According to PBE0-D3(BJ)//ωB97X-D3(BJ), the ionizing electron–Sb(CF3) collision yielding CF3⁺ + Sb + 2e in the gas phase (remark: not checked against measurements) has a thermochemical threshold at 0 K of 11.08 eV.
At the PBE0-D3(BJ)//ωB97X-D3(BJ) level, the gas-phase ion-pair formation e⁻ + Si(iPr)3 → Si(iPr)2⁻ + iPr⁺ + e⁻ (remark: not checked against measurements) shows a thermochemical threshold at 0 K of 8.99 eV.
According to CCSD(T)//ωB97X-D3(BJ), the gas-phase dissociative ionization e⁻ + GeH2(NMe2) → GeH2⁺ (as loosely held pieces) + NMe2 + 2 e⁻ (remark: not checked against measurements) has a thermochemical threshold at 0 K of 11.02 eV.
According to B2GP-PLYP-D3(BJ)//ωB97X-D3(BJ), the gas-phase dissociative electron attachment e⁻ + InMe(NH2)2 → InMe(NH2)⁻ + NH2 (remark: not checked against measurements; a structure keeps a stray imaginary mode) has a thermochemical threshold at 0 K of 1.62 eV.
According to PBE0-D3(BJ)//ωB97X-D3(BJ), the gas-phase dissociative ionization e⁻ + InF3(NCMe) → InF3⁺ + MeCN + 2 e⁻ (NCMe: acetonitrile) (remark: not checked against measurements) has a thermochemical threshold at 0 K of 13.87 eV.
According to ωB97M-V//ωB97X-D3(BJ), the gas-phase dissociative ionization e⁻ + AlOF2 → AlF2⁺ + O + 2 e⁻ (remark: not checked against measurements) has a thermochemical threshold at 0 K of 13.21 eV.
According to CCSD(T)//ωB97X-D3(BJ), the reaction IrF(g) + e⁻ → Ir⁺(g) + F⁻(g) + e⁻ (remark: not checked against measurements; includes a large, rough spin-orbit shift; a ground state's spin is unsure) has a thermochemical threshold at 0 K of 9.35 eV.
According to r²SCAN-D4//ωB97X-D3(BJ), the gas-phase DEA channel CH2ClCH2Cl + e⁻ → CH2ClCH2⁻ (as loosely bound fragments) + Cl (parent molecule: 1,2-dichloroethane) (remark: not checked against measurements) has a thermochemical threshold at 0 K of 0.68 eV.
According to CCSD(T)//ωB97X-D3(BJ), the gas-phase dissociative electron attachment e⁻ + SiO(OH)2 → Si(OH)2 + O⁻ (remark: not checked against measurements) has a thermochemical threshold at 0 K of 4.32 eV.
At the r²SCAN-D4//ωB97X-D3(BJ) level, I⁻ production by DEA to gas-phase AlFI2 with AlFI as the neutral fragment (remark: not checked against measurements) shows a thermochemical threshold at 0 K of 0.32 eV.
At the ωB97M-V//ωB97X-D3(BJ) level, the gas-phase dissociative ionization e⁻ + CF2=CFCH=CH2 → CH2CCFCF2⁺ + H + 2 e⁻ (parent molecule: 1,1,2-trifluoro-1,3-butadiene) shows a thermochemical threshold at 0 K of 11.87 eV.
At the ωB97M-V//ωB97X-D3(BJ) level, the reaction SnF2(NH2)2(g) + e⁻ → SnF2(NH2)(g) + NH2⁻(g) (remark: not checked against measurements) shows a thermochemical threshold at 0 K of 2.42 eV.
At the r²SCAN-D4//ωB97X-D3(BJ) level, electron-impact cracking of GeCl2Br2 gas to GeCl2Br⁺ + Br + 2e⁻ (remark: not checked against measurements) shows a thermochemical threshold at 0 K of 11.53 eV.
According to CCSD(T)//ωB97X-D3(BJ), the reaction PO(OH)2(g) + e⁻ → PO(OH)(g) + OH⁻(g) (remark: not checked against measurements) has a thermochemical threshold at 0 K of 0.55 eV.
According to PBE0-D3(BJ)//ωB97X-D3(BJ), the PO(OH) + O⁺ + 2e⁻ channel in the electron ionization of gas-phase PO2(OH) (remark: not checked against measurements) has a thermochemical threshold at 0 K of 18.75 eV.
According to ωB97M-V//ωB97X-D3(BJ), the gas-phase dissociative ionization e⁻ + GeMe3(acac) → GeMe3 + acac⁺ (rearranged) + 2 e⁻ (acac: acetylacetonato) (remark: not checked against measurements) has a thermochemical threshold at 0 K of 11.65 eV.
According to B2GP-PLYP-D3(BJ)//ωB97X-D3(BJ), the gas-phase dissociative ionization e⁻ + AlMe(NEtMe) → AlMe⁺ + NEtMe + 2 e⁻ (remark: not checked against measurements) has a thermochemical threshold at 0 K of 10.08 eV.
According to PBE0-D3(BJ)//ωB97X-D3(BJ), the gas-phase dissociative electron attachment e⁻ + OtBu → Me2CO + CH3⁻ (parent molecule: tert-butoxyl radical) (remark: not checked against measurements) has a thermochemical threshold at 0 K of 0.26 eV.
According to B2GP-PLYP-D3(BJ)//ωB97X-D3(BJ), the gas-phase ion-pair formation e⁻ + RhCp(CO)(NCMe) → Rh(CO)(NCMe)⁺ + Cp⁻ + e⁻ (NCMe: acetonitrile) (remark: not checked against measurements; a ground state's spin is unsure) has a thermochemical threshold at 0 K of 8.28 eV.
At the CCSD(T)//ωB97X-D3(BJ) level, electron-impact cracking of InFI gas to InF⁺ + I + 2e⁻ (remark: not checked against measurements) shows a thermochemical threshold at 0 K of 10.70 eV.
At the B2GP-PLYP-D3(BJ)//ωB97X-D3(BJ) level, dissociative electron attachment to gas-phase CoBr(CO)2 yielding Co(CO)2⁻ + Br (remark: not checked against measurements; a ground state's spin is unsure) shows a thermochemical threshold at 0 K of 2.92 eV.
At the B2GP-PLYP-D3(BJ)//ωB97X-D3(BJ) level, the gas-phase dissociative ionization e⁻ + GaMe2(OtBu) → GaMe2⁺ + OtBu + 2 e⁻ (remark: not checked against measurements) shows a thermochemical threshold at 0 K of 10.11 eV.
According to CCSD(T)//ωB97X-D3(BJ), the reaction GeF2(OH)2(g) + e⁻ → GeF2(OH)⁺(g) + OH(g) + 2e⁻ (remark: not checked against measurements) has a thermochemical threshold at 0 K of 13.73 eV.
At the r²SCAN-D4//ωB97X-D3(BJ) level, the gas-phase ion-pair formation e⁻ + GaCl(OiPr) → Ga(OiPr)⁺ + Cl⁻ + e⁻ (remark: not checked against measurements) shows a thermochemical threshold at 0 K of 7.44 eV.